First-principles data

A neutral Ga vacancy (site 1 of 3) in Ga6PAs5 [P-4m2] (24-atom cell, from the pure elements) was studied in DFT-PBEsol, where its formation energy equals 3.3 eV.